Computed values

At the DFT (r2SCAN) level, RhPd14Zn (Amm2, orthorhombic) shows a Rh 4d orbital occupancy per atom of 8.2, a DOS-weighted average of E − E_F over occupied Rh 4d states of -2.39 eV, a Pd 4d orbital occupancy per atom of 9.3, a DOS-weighted average of E − E_F over occupied Pd 4d states of -2.62 eV, a Zn 3d orbital occupancy per atom of 10 and a DOS-weighted average of E − E_F over occupied Zn 3d states of -6.94 eV.
At the DFT (r2SCAN) level, AgNb2O6 (P21/c) shows a density of 5.79 g/cm^3.
At the DFT (r2SCAN) level, ScMgAg4 (Cmmm, orthorhombic) shows a modulus of rigidity of 27.3 GPa, a tensile modulus of 74.2 GPa, a Poisson ratio (ν) of 0.36, a density of 7.63 g/cm^3, a bulk modulus (K) of 88.7 GPa and a universal elastic anisotropy (A_U) of 5.5.
At the DFT (r2SCAN) level, VPd2Au2 (I4/mmm) shows a plasma frequency of 4.73 eV, a root mean square (RMS) electron velocity on the Fermi surface of 4.34 ×10⁵ m/s, a product of resistivity and mean free path of 10.9 ×10⁻¹⁶ Ω m², a ħω_p,min of 3.33 eV, an ω_p,max of 5.30 eV and a ρ × λ (best axis) of 8.85 ×10⁻¹⁶ Ω m².